[PBE+D3(BJ)] ordered MoTe0.75S1.25 (Cm), -1.5% (100) biaxial strain, out-of-plane dimension fixed: strain energy per atom = 6.823 meV atom⁻¹, average in-plane normal stress (+ tensile, − compressive) = -3.567 GPa
[PBEsol] ordered VGe0.5Si1.5 (C2): lowest optical-branch frequency at the BZ center (negative for an imaginary mode) = 161.4 cm⁻¹
[AM05] Ni3PdFe2Mn2 (Pmmm), uniaxial [010] strain of +0.75%: net spin moment = 1.84 μB per atom
[PBE] VW2N3 (R32), R32 order with 58% unlike pairs (remark: doubtful: it includes the strain energy of another functional's geometry): formation energy from the elements = -0.68 eV atom⁻¹
[r2SCAN+rVV10] La2MoAl8 (P4/mmm): DOS near E_F (about ±0.4 eV) = 0.554 states/eV per atom
[PBE] Ba3Fe2O5S (P4/mmm) (remark: doubtful: it includes the strain energy of another functional's geometry): formation energy from the elements = -1.95 eV atom⁻¹
[LDA] zinc-blende Sn0.5Ge0.5: formation energy from the elements = 0.03 eV atom⁻¹
[revTPSS] PdCoFe (I4mm): net spin moment = 1.68 μB per atom
[PBE] Ru2NbTi (P4/mmm), [110], [001] shear strain component = +2.4%: DOS near E_F (about ±0.2 eV) = 0.807 states/eV per atom, average electron speed at the Fermi level = 3.244 10⁵ m/s, strain energy per atom = 2.312 meV atom⁻¹, tangential stress = 2.048 GPa
[SevenNet-0 (machine-learned potential)] ordered Sr0.5Ca1.5ZnN2 (Amm2), ε_biax = -0.75% in the (001) plane: volume = 17.0 Å³/atom
[MACE-MPA-0 (machine-learned potential)] CoMnSr2O6 (P4/mmm): arithmetic mean of the Voigt and Reuss shear moduli = 57.77 GPa, Hill Young's modulus E_H = 148.8 GPa, single-crystal elastic constant C11 = 177.2 GPa, single-crystal elastic constant C12 = 84.42 GPa, single-crystal elastic constant C13 = 93.44 GPa, single-crystal elastic constant C33 = 157.2 GPa
[PBEsol] Ni2FeTi2Zr (P21/m): volume = 14.0 Å³/atom